{"compound": "amorphous In-Ga-Zn oxide (In:Ga:Zn = 2:1:1)", "system": "metal with a share of the trapped electrons at interstitial H (charge -1; with two electrons trapped on metals)", "method": "LAK on r²SCAN geometries", "remark": "such values missed their lab check, which had only other elements; a learned potential made the glass; most sites may ionize in a larger cell; some sites aren't minima in HSE06; most sites include a lasting rearrangement of the glass; most sites are probably less stable than at charge +1", "mean absolute ¹¹⁵In NQCC (C_Q) for 45 sites occupied by In [MHz]": 276, "smallest ¹¹⁵In NMR quadrupolar coupling magnitude C_Q among 45 sites where the atom in question is indium [MHz]": 130, "max abs(C_Q) for ¹¹⁵In over 45 sites where that atom is In [MHz]": 519, "1σ spread in the magnitude of C_Q(¹¹⁵In) across 45 In sites [MHz]": 90, "mean absolute nuclear quadrupole coupling constant C_Q of indium-115 across the 10 sites with 3 bonded oxygen neighbours [MHz]": 337, "mean absolute nuclear quadrupole coupling constant C_Q of indium-115 across the 24 sites with 4 bonded oxygen neighbours [MHz]": 263}
{"compound": "amorphous In-Zn-O with In:Zn = 1:3", "system": "metal with a share of the trapped electrons at interstitial H (charge -1; with two electrons trapped on metals)", "method": "LAK on r²SCAN geometries", "remark": "such values missed their lab check, which had only other elements; a learned potential made the glass; most sites may ionize in a larger cell; most sites include a lasting rearrangement of the glass; most sites are probably less stable than at charge +1", "mean absolute ¹¹⁵In NQCC (C_Q) for 25 sites occupied by In [MHz]": 229, "smallest ¹¹⁵In NMR quadrupolar coupling magnitude C_Q among 25 sites where the atom in question is indium [MHz]": 127, "max abs(C_Q) for ¹¹⁵In over 25 sites where that atom is In [MHz]": 409, "1σ spread in the magnitude of C_Q(¹¹⁵In) across 25 In sites [MHz]": 85, "mean absolute nuclear quadrupole coupling constant C_Q of indium-115 across the 7 sites with 3 bonded oxygen neighbours [MHz]": 322, "mean absolute nuclear quadrupole coupling constant C_Q of indium-115 across the 15 sites with 4 bonded oxygen neighbours [MHz]": 202}
{"compound": "amorphous 4:2:3 indium-gallium-zinc oxide", "system": "metal with a share of the trapped electrons at an O vacancy (charge 0)", "method": "r2SCAN", "remark": "such values missed their lab check, which had only other elements; a learned potential made the glass; some sites may ionize in a larger cell; some sites include a lasting rearrangement of the glass", "mean absolute ¹¹⁵In NQCC (C_Q) for 24 sites occupied by In [MHz]": 230, "smallest ¹¹⁵In NMR quadrupolar coupling magnitude C_Q among 24 sites where the atom in question is indium [MHz]": 85, "max abs(C_Q) for ¹¹⁵In over 24 sites where that atom is In [MHz]": 453, "1σ spread in the magnitude of C_Q(¹¹⁵In) across 24 In sites [MHz]": 90, "mean absolute nuclear quadrupole coupling constant C_Q of indium-115 across the 4 sites with 3 bonded oxygen neighbours [MHz]": 310, "mean absolute nuclear quadrupole coupling constant C_Q of indium-115 across the 13 sites with 4 bonded oxygen neighbours [MHz]": 238}
{"compound": "amorphous In-Zn oxide (In:Zn = 1:1)", "system": "metal with a share of the trapped electrons at an O vacancy holding one H (charge -1; with two electrons trapped on metals)", "method": "r2SCAN", "remark": "such values missed their lab check, which had only other elements; a learned potential made the glass; most sites may ionize in a larger cell; some sites aren't minima in HSE06; most sites are probably less stable than at charge +1", "mean absolute ¹¹⁵In NQCC (C_Q) for 20 sites occupied by In [MHz]": 263, "smallest ¹¹⁵In NMR quadrupolar coupling magnitude C_Q among 20 sites where the atom in question is indium [MHz]": 59, "max abs(C_Q) for ¹¹⁵In over 20 sites where that atom is In [MHz]": 520, "1σ spread in the magnitude of C_Q(¹¹⁵In) across 20 In sites [MHz]": 118, "mean absolute nuclear quadrupole coupling constant C_Q of indium-115 across the 10 sites with 4 bonded oxygen neighbours [MHz]": 254, "mean absolute nuclear quadrupole coupling constant C_Q of indium-115 across the 4 sites with 5 bonded oxygen neighbours [MHz]": 174}